NaRb<sub>2</sub>P (P6<sub>3</sub>/mmc, #194)
functional: DFT (PBEsol)
electron effective mass: 0.12 m_e

Na2AuCoO4 (Cm), +1.5% biaxial strain in the (100) plane
functional: DFT (PBEsol)
remark: doubtful: it relaxed to a cell whose proportions differ from the given one's by over 8%
volume: 14.4 Å³/atom

TaScBa<sub>2</sub>O<sub>6</sub> (I4/mmm, #139), in the Ba<sub>2</sub>YTaO<sub>6</sub> lattice
functional: hybrid DFT (HSE06)
remark: without LO-TO splitting
highest zone-center phonon: 747 cm-1

Ti<sub>2</sub>ZrLuP<sub>2</sub> (I4mm, #107), (001) in-plane biaxial strain of +1.5%
functional: DFT (r2SCAN)
volume: 17.4 Å³/atom